Calculated properties

Q: What does an optimally tuned hybrid (PBE-based) give for SnGeS4 (space group I-4)?
A: The tuned short-range exact-exchange mixing parameter is 27.2 % and the spread Ω of the Wannier function used in the optimal tuning is 2.04 Å².